DFT results

compound; space group; method; remark; magnetic moment [μB/atom]
La3Bi2Te3; I4/mmm; r²SCAN+rVV10; -; 0.00
SmAgBi2; P4/nmm, #129; r2SCAN; 4f moments left out; 0.00